First-principles data

With r²SCAN, we obtain for Nb2W3 (Fmmm) a calculated Eg of 0.00 eV.
With optB86b-vdW, we obtain for HfZrN2 (P-6m2) (+1% uniaxial strain along [1-100], other dimensions held) a calculated Eg of 0.00 eV.
Calculations on PbH4 (Cmcm) (on the lattice of SnH4) with GGA-PBE yield a calculated Eg of 0.00 eV.
Calculations on thortveitite-type Mg2As2O7 (C2/m) with LDA yield a calculated Eg of 3.03 eV.
With GGA-PBE, we obtain for indium sesquioxide (Pnma) (remark: doubtful: the gap is so narrow that the bands may be crossed or inverted) a calculated Eg of 0.12 eV. Experiment gives In2O3 (cubic, Ia-3) a band gap of 2.8 eV.
With LAK, we obtain for Ba2TiSnO6 (P4/mmm) a calculated Eg of 2.51 eV.
Calculations on Fe6Co2PtNi3 (Pm) (+2.4% biaxial strain in the (001) plane) with GGA-PBE yield a calculated Eg of 0.00 eV.
With LDA, we obtain for GeSc2Se2Te2 (R3m) a calculated Eg of 0.00 eV.